Computed values

Calculations on orthorhombic As2La [Cmce] with r2SCAN+rVV10 yield a reflectance (450 nm) of 34 %, a reflectance (550 nm) of 42 %, a reflectance (633 nm) of 45 % and a reflectance (650 nm) of 46 %.
With DFT (r2SCAN), we obtain for orthorhombic Ag3Sn [Imm2] a reflectance (450 nm) of 71 %, a reflectance (550 nm) of 77 %, a reflectance (633 nm) of 77 % and a reflectance (650 nm) of 76 %.
Calculations on monoclinic Sb5Sc6Te [C2/m] with r2SCAN+rVV10 yield a reflectance (450 nm) of 43 %, a reflectance (550 nm) of 43 %, a reflectance (633 nm) of 42 % and a reflectance (650 nm) of 42 %.
With DFT (r2SCAN), we obtain for monoclinic Ag4PdSn [C2/m] a reflectance (450 nm) of 57 %, a reflectance (550 nm) of 58 %, a reflectance (633 nm) of 71 % and a reflectance (650 nm) of 73 %.
Calculations on tetragonal Au3Ba2Bi4Ca [P-4m2] with r2SCAN+rVV10 yield a reflectance (450 nm) of 46 %, a reflectance (550 nm) of 43 %, a reflectance (633 nm) of 44 % and a reflectance (650 nm) of 44 %.
Calculations on tetragonal GaThZn3 [I4mm] with DFT (r2SCAN) yield a reflectance (450 nm) of 61 %, a reflectance (550 nm) of 55 %, a reflectance (633 nm) of 59 % and a reflectance (650 nm) of 58 %.
Calculations on Nd3Ni6Ga2 [Im-3m] with DFT (r2SCAN) yield a reflectance (450 nm) of 52 %, a reflectance (550 nm) of 66 %, a reflectance (633 nm) of 70 % and a reflectance (650 nm) of 70 %.
With r2SCAN+U, we obtain for Sr3CuFe2O9 [P-3m1] a reflectance (450 nm) of 23 %, a reflectance (550 nm) of 19 %, a reflectance (633 nm) of 23 % and a reflectance (650 nm) of 24 %.
With DFT (r2SCAN), we obtain for monoclinic Al4Ge2Mo3 [C2] a reflectance (450 nm) of 44 %, a reflectance (550 nm) of 41 %, a reflectance (633 nm) of 44 % and a reflectance (650 nm) of 44 %.
With DFT (r2SCAN), we obtain for trigonal AgAu2YZn2 [P-3m1] a reflectance (450 nm) of 53 %, a reflectance (550 nm) of 68 %, a reflectance (633 nm) of 69 % and a reflectance (650 nm) of 70 %.
With DFT (r2SCAN), we obtain for hexagonal Hf6PdSe2 [P-62m] a reflectance (450 nm) of 50 %, a reflectance (550 nm) of 57 %, a reflectance (633 nm) of 58 % and a reflectance (650 nm) of 59 %.
Calculations on tetragonal GeMoSc [P4/nmm] with DFT (r2SCAN) yield a reflectance (450 nm) of 57 %, a reflectance (550 nm) of 50 %, a reflectance (633 nm) of 59 % and a reflectance (650 nm) of 60 %.
With DFT (r2SCAN), we obtain for rhombohedral NP3Se4Y8 [R-3m] a reflectance (450 nm) of 25 %, a reflectance (550 nm) of 15 %, a reflectance (633 nm) of 16 % and a reflectance (650 nm) of 19 %.
Calculations on orthorhombic Ga3LaZr [Cmcm] with DFT (r2SCAN) yield a reflectance (450 nm) of 48 %, a reflectance (550 nm) of 47 %, a reflectance (633 nm) of 50 % and a reflectance (650 nm) of 50 %.
Calculations on IrPt2Zn4 [Cmmm] with DFT (r2SCAN) yield a reflectance (450 nm) of 55 %, a reflectance (550 nm) of 64 %, a reflectance (633 nm) of 65 % and a reflectance (650 nm) of 64 %.
Calculations on orthorhombic C4Nb3Ti [Cmmm] with DFT (r2SCAN) yield a reflectance (450 nm) of 35 %, a reflectance (550 nm) of 35 %, a reflectance (633 nm) of 39 % and a reflectance (650 nm) of 40 %.